Computed values

At the GGA-PBEsol level, Ti3SnO8 (R-3) shows a volume of 9.9 Å³ per atom.